Computed values

At the HSE06 level, CuZnTe₂ (112̄0) (No. 156) (4.1 Å film) shows an E_vac − E_F of 5.73 eV. According to PBEsol, CoPt₄Ni₄ (100) (No. 139) (7.9 Å film) has an E_vac − E_F of 5.00 eV. According to PBEsol, Ti₄Co₃ (0001) (No. 176) (10.5 Å film) has an E_vac − E_F of 4.06 eV. At the PBEsol level, Y₃Ir (010) (No. 62) (9.2 Å film) shows an E_vac − E_F of 2.88 eV. At the PBEsol level, Cs₂BiF₆ (101̄0) (No. 164) (11.2 Å film) shows an E_vac − E_F of 5.19 eV. According to GAM, the (001) surface of Hf3TiIn (Cmcm) (8.7 Å film) has an E_vac − E_F of 3.80 eV. At the WC level, the (010) surface of HfTa2MoC4 (C2/m) (6.3 Å film) shows an E_vac − E_F of 4.11 eV. According to LDA, CoNi₂Te₂ (110) (No. 72) (10.3 Å film) has an E_vac − E_F of 4.49 eV. According to LDA, ZrRhAs (110) (No. 216) (10.7 Å film) has an E_vac − E_F of 4.20 eV. According to r2SCAN, the (110) surface of Ca5Mg4Y (P4/mmm) (8.2 Å film) has an E_vac − E_F of 3.06 eV. According to r2SCAN+rVV10, Y₃Te₂S₂ (001) (No. 12) (21.5 Å film) has an E_vac − E_F of 4.17 eV. At the r2SCAN+SOC level, Ca₃Ag₂ (100) (No. 127) (12.0 Å film) shows an E_vac − E_F of 2.92 eV. According to PBEsol, ZrMo₂B₄ (010) (No. 71) (8.2 Å film) has an E_vac − E_F of 4.53 eV. According to HSE06, Sc₄Pd₂AgIn (101̄0) (No. 166) (6.8 Å film) has an E_vac − E_F of 3.48 eV. At the r2SCAN level, Sc₄ZrPd₅ (110) (No. 123) (6.8 Å film) shows an E_vac − E_F of 3.65 eV. At the PBEsol level, the (100) surface of LaOsGe3 (I4mm) (8.8 Å film) shows an E_vac − E_F of 4.27 eV.